Computed values

The (010) surface of Ag2MnCr2S6 (space group C2/m) (10.2 Å film) was studied in HLE16, where its ionization energy equals 6.5 eV.